DFT results

According to r²SCAN+rVV10, zinc thioaluminate (ZnAl2S4) (#227) has a net magnetic moment μ of 0.00 μ_B/atom.